| Compound | Space group | Theory | Remark | E_form [eV per atom] | experimental value |
|---|---|---|---|---|---|
| Ga4SbPBi2 | I-4, no. 82 | GGA-PBEsol | - | -0.07 | - |
| W3Se4Te2 | P-3m1, no. 164 | HSE | doubtful: it includes the strain energy of another functional's geometry | -0.15 | - |
| CdPt | P4/nmm, no. 129 | r²SCAN+SOC | - | -0.14 | - |
| AgPd5Se | P4/mmm, no. 123 | GAM | - | -0.08 | - |
| VW2TaP4 | P-6m2, no. 187 | HSE | doubtful: it includes the strain energy of another functional's geometry | -0.74 | - |
| CmCo2 | Fd-3m | GGA-PBEsol | not the ground state | -0.17 | - |
| Ta2MgO5 | Cmcm, no. 63 | GGA-PBEsol | - | -2.52 | - |
| NbAlPb2O6 | Fm-3m, no. 225 | r²SCAN+rVV10 | - | -2.43 | - |
| Heusler SnNi2Nb | - | LDA | - | -0.26 | - |
| Pb5SSe3Te | R3m, no. 160 | r²SCAN+SOC | doubtful: it includes the strain energy of another functional's geometry | -0.53 | - |
| La3In2Al | P-3m1 | HSE | - | -0.56 | - |
| InAgSe2 | P3m1, no. 156 | r²SCAN+SOC | doubtful: it includes the strain energy of another functional's geometry | -0.44 | InAgSe2 (I-42d): formation enthalpy = -241.8 kJ/mol |
| HgMg2N2 | C2/m, no. 12 | r²SCAN+rVV10 | - | -0.37 | - |
| Ga6N2P2BiSb | P1 | optB88-vdW | doubtful: it includes the strain energy of another functional's geometry | -0.14 | - |
| AlTaMoC | P-6m2, no. 187 | WC | doubtful: it includes the strain energy of another functional's geometry | -0.39 | - |
| V2ZrC2 | R-3m, no. 166 | RPA@r²SCAN | - | -0.58 | - |
| HfTa2NbC4 | Pmmm | GGA-PBEsol | - | -0.77 | - |
| Ru4HfSi3 | Im-3m | GGA-PBEsol | - | -0.71 | - |
| GaIn6Sb2As5 | R3m, no. 160 | BEEF-vdW | doubtful: it includes the strain energy of another functional's geometry | -0.17 | - |
| Hf2Nb2C3N | Pmmm | PET-OMAD-S (machine-learned potential) | - | -1.05 | - |
| PbSi5 | Imm2, no. 44 | LAK | doubtful: it includes the strain energy of another functional's geometry | 0.23 | - |
| Sn2Zn3CdO8 | R-3m, no. 166 | r²SCAN | - | -1.55 | - |
| BaNa2SiS4 | I-42m, no. 121 | vdW-DF-C09 | - | -1.55 | - |
| Sc4SnTe7 | P-3m1, no. 164 | vdW-DF2 | - | -1.03 | - |